Calculated properties

Q: What does OFR2 give for BeZn3Te4 (P-4m2) (+2.4% biaxial strain in the (100) plane, other dimensions held)?
A: The calculated band gap is 1.6 eV.